Calculated properties

SnSbTe<sub>4</sub> (space group C2/m, monoclinic) / r2SCAN+rVV10 / second-order elastic constant C<sub>46</sub> -11.2 GPa
ScTe<sub>5</sub> (space group Cm, monoclinic) / r2SCAN+rVV10 / second-order elastic constant C<sub>11</sub> 83.5 GPa / second-order elastic constant C<sub>12</sub> 25.5 GPa / second-order elastic constant C<sub>13</sub> 5.7 GPa / second-order elastic constant C<sub>22</sub> 69.2 GPa / second-order elastic constant C<sub>23</sub> 11.2 GPa / second-order elastic constant C<sub>33</sub> 50.6 GPa